Within DD-RSH-CAM, copper replacing germanium in triclinic Ge4 S3 Se1 in P-1, #2 (ordered alloy, Wyckoff 2i, site coordination 2 S + 1 Se, d_avg = 2.48 Å) is found to have a distance from the Cu atom to its nearest neighbour, S (charge 0) of 2.25 Å, a displacement of the Cu atom from the lattice site (charge 0) of 0.71 Å, a distance from the Cu atom to its nearest neighbour, S (charge -1) of 2.29 Å and a displacement of the Cu atom from the lattice site (charge -1) of 0.78 Å.